Simulation summary

TlHS (space group P-1) by rVV10 → V/N 24 Å³/atom
Fr2MnI2Cl4 (space group I4/mmm), +1% biaxial strain in the (001) plane by TASK → magnetic moment 0.3 μ_B/atom